First-principles data

the gas-phase reaction P(NEt2)3 → P(NEt2)2 + NEt2 / PBE0-D3(BJ) / P-N distance to the leaving ligand in the reactant 1.735 Å / total Wiberg-Mayer bond order to the leaving ligand 0.83 / relaxed force constant of the bond that breaks 332 N/m / Bader charge on the leaving ligand in the reactant -0.68 e / electronic dissociation energy to unrelaxed fragments 325 kJ/mol
gas-phase reaction P(NMe2)2 → P(NMe2) + NMe2 / PBE0-D3(BJ) / P-N distance to the leaving ligand in the reactant 1.698 Å / total Wiberg-Mayer bond order to the leaving ligand 1.02 / relaxed force constant of the bond that breaks 378 N/m / Bader charge on the leaving ligand in the reactant -0.67 e / electronic dissociation energy to unrelaxed fragments 293 kJ/mol